Computed values

SrGeN2 (001) [P21/c, monoclinic], 7.9 Å thick layer by HSE12s+SOC -> E_vac − E_CBM 1.47 eV
ScWN3 (001) [P21/m, monoclinic], 15.0 Å thick layer by DFT (PBEsol) -> E_vac − E_CBM 3.86 eV
K2NaScF6, film with its surfaces parallel to the (100) planes, ≈12 Å thick, F → Cl substitution at the outermost F sites by r2SCAN meta-GGA -> E_vac − E_CBM 2.98 eV
ordered Mg0.4Cd0.6Se0.2Te0.8 (11-20) [R3m, rhombohedral], 9.0 Å thick layer by HSE12 -> E_vac − E_CBM 3.51 eV